First-principles data

Formula; Space group; Functional; Average volume per atom [A^3/atom]
trigonal ordered In0.75Al0.25N; P3m1; r²SCAN+rVV10; 14.2